MACE-MPA-0 (machine-learned potential) run on W-Ta-Mo compound W₅TaMo₃ [Imm2] finished: K0 = 343 GPa
MACE-MPA-0 (machine-learned potential) run on Ni₆SnTeSe [I4mm] finished: K0 = 111 GPa
DFT-PBEsol run on Ti-Ni-Al compound TiNi₄Al₅ [P4/mmm] finished: K0 = 158 GPa
DFT-PBEsol run on Fe-Co-Ni compound FeCoNi₂ [P-3m1] finished: K0 = 216 GPa
HSE12s run on Hf₃C₂Si [P6₃/mmc] finished: K0 = 193 GPa
DFT-r2SCAN run on LaCo₂GeN [Cmcm] finished: K0 = 138 GPa
DFT-PBEsol run on Co-Pt-Pd compound Co₄Pt₃Pd [P4/mmm] finished: K0 = 243 GPa
PET-MAD-S 1.6 (machine-learned potential) run on Sc₆Zn₂CS [C2/m] finished: K0 = 73 GPa
DFT-PBEsol run on Mg-Pd-Zn compound Mg₄PdZn₂ [R-3m] finished: K0 = 56 GPa
EAM (force field) run on Pd-Ag compound Pd₂Ag₅ [C2/m] finished: K0 = 115 GPa
MACE-MPA-0+D3(BJ) (machine-learned potential) run on SrGaTaO5 [C2/c] finished: K0 = 109 GPa
PET-OMAD-S (machine-learned potential) run on InAl₂P₂As [Imm2] finished: K0 = 72 GPa
MACE-MPA-0 (machine-learned potential) run on Co-Pt-Ni compound CoPt₂Ni₃ [Cm] finished: K0 = 217 GPa
DFT-PBEsol run on magnesium bismuth nitride (Mg₄Bi₂N) [I4/mmm] finished: K0 = 60 GPa
PET-OMat-S (machine-learned potential) run on ordered CuBSTe₀.₅Se₀.₅ [C2] finished: K0 = 90 GPa
HSE06+D3(BJ) run on AlGa5Te6 [Cm] (remark: doubtful: the k-mesh, or the interpolation on it, may be too coarse) finished: K0 = 33 GPa
DFT-PBEsol run on Rb₂PdBr₂ClI [Amm2] finished: K0 = 11 GPa
DFT-PBEsol run on Hf₂Nb₂CN₃ [P2/m] finished: K0 = 294 GPa
DFT-PBEsol run on ZrPtIn [F-43m] finished: K0 = 134 GPa
DFT-HSE06 run on calcium yttrium sulfide (CaYS₂) [C2/m] finished: K0 = 78 GPa
SevenNet-l3i5 (machine-learned potential) run on Pd-Cu-In compound Pd₃Cu₂In [Cmmm] (remark: doubtful: it relaxed to a cell whose proportions differ from the given one's by over 8%) finished: K0 = 132 GPa
DFT-r2SCAN run on La3Sc3As2S [Cm] (remark: doubtful: the cells may differ in a second way, such as a distortion that only some of them made, so their differences needn't come from the stated change) finished: K0 = 60 GPa
SevenNet-0 (machine-learned potential) run on MgZr₃Ir₂NiAl₂ [Amm2] finished: K0 = 123 GPa
MACE-MPA-0 (machine-learned potential) run on Mg3Zn9Al2 [Immm] finished: K0 = 57 GPa